At the PBEsol level, LaCl₃ [P6₃/m] (using the LaBr₃ cell parameters) shows a calculated smallest direct gap of 3.377 eV. As measured, LaCl3 (hexagonal, P63/m) has a band gap of 7.0 eV (single crystal, Ce-doped).
According to PBE+D3(BJ), Bi₃SbS₃Te₃ [R3m] (+2% strain applied along the [1-100] axis) has a calculated smallest direct gap of 0.465 eV.
According to rev-vdW-DF2, PtPdSe₄ [P2₁/c] (remark: doubtful: the gap is so narrow that the bands may be crossed or inverted) has a calculated smallest direct gap of 0.425 eV.
At the HSE06@PBE level, zincblende GaP shows a calculated smallest direct gap of 2.793 eV. Experiment gives it a smallest direct gap of 2.89 eV (zincblende, 0 K).
At the HSE06 level, Sc2Ge2Te5 [P-3m1] shows a calculated smallest direct gap of 1.151 eV.
At the r2SCAN level, rocksalt KF ((001) in-plane biaxial strain of +2.4%) shows a calculated smallest direct gap of 6.667 eV. In experiments on unstrained KF (rocksalt, Fm-3m), the band gap is 10.7 eV.
According to PBE0, CaTiO₃ [Pm-3m] (using the SrTiO₃ cell parameters) has a calculated smallest direct gap of 4.555 eV. In the lab, unstrained CaTiO3 (orthorhombic perovskite, Pnma) shows a smallest direct gap of 3.5 eV (Gamma-Gamma, approximate).
According to rev-vdW-DF2, GeC [P63/mmc] has a calculated smallest direct gap of 0.438 eV.